Task: estimate the transition-state theory on optB88-vdW//r2SCAN+rVV10 result for MoO2Br2 adsorbed on a full inhibitor layer of bis(dimethylamino)dimethylsilane (bound by SiMe2(NMe2)2 + H* → SiC4H12N* + C2H7N; 2.1 per nm²) on OH-terminated amorphous SiO₂ (4.1 OH nm⁻²) (1.45 nm² cell, gas at 10 Pa) (remark: not checked against measurements; one patch of a glass that a learned potential made; the slab has a lower form; with estimated vibrations).
Answer: log10 of the equilibrium fractional coverage of the molecular (non-dissociated) precursor state at 400 °C, ignoring its reactions -7.9